Simulation summary

- bilayer of HfSSe (S-Hf-Se from the bottom) on HfSSe (Se-Hf-S from the bottom) in AcB CaB stacking, stacking listed bottom to top, anions in uppercase: rev-vdW-DF2 (remark: not checked against measurements) potential step ΔV (upper minus lower vacuum) -24.1 mV, in-plane rigid-layer mode frequency 12.2 1/cm, interlayer breathing mode of rigid layers 29.0 1/cm, mean on-site electrostatic potential of the top layer with respect to that of the bottom layer -17.9 mV
- bilayer of GaSe-type Ga2SSe (S-Ga-Ga-Se from the bottom) on GaSe midway between AbbA BccB and AbbA CaaC stacking, stacking sequence read from the bottom up, capital letters denote anions, lattice-matched by strain: rev-vdW-DF2 (remark: not checked against measurements) potential step ΔV (upper minus lower vacuum) 247.7 mV
- AcBbA BcCaB-stacked bilayer In$_{2}$S$_{3}$ (α-In$_{2}$Se$_{3}$ structure) with the tetrahedral sides facing each other, biaxial strain ε = +2%, site order: bottom to top, uppercase = anion: HSE06-D3(BJ) on r2SCAN+rVV10 geometries (remark: not checked against measurements; a layer's own planes slip at some shifts, so it may keep its form only by symmetry) potential step ΔV (upper minus lower vacuum) 41.9 mV
- a bilayer of WSiGeN4 (N-Si-N-W-N-Ge-N from the bottom) in AbBcBbA BaAcAaB stacking, sites lettered from the bottom, anions in capitals: r2SCAN+rVV10 (remark: not checked against measurements) potential step ΔV (upper minus lower vacuum) -1073.6 mV, net electron gain of the top layer from the bottom layer 1.76 ×10¹² cm⁻²
- bilayer of H-MoSeTe (Se-Mo-Te from the bottom) in AbA BcB stacking, stacking listed bottom to top, anions in uppercase: rev-vdW-DF2 (remark: not checked against measurements) potential step ΔV (upper minus lower vacuum) 1215.2 mV, in-plane rigid-layer mode frequency 17.8 1/cm, interlayer breathing mode of rigid layers 27.5 1/cm